VCr₃(001) surface (Cmcm), 6.0 Å thick
functional: DFT-PBEsol
density of electronic states g(E) within roughly 0.2 eV on either side of the Fermi level: 1.286 states/eV per atom

V₃Ru₄Ni(100) surface (I4/mmm), 4.2 Å thick
functional: DFT-PBEsol
density of electronic states g(E) within roughly 0.2 eV on either side of the Fermi level: 1.411 states/eV per atom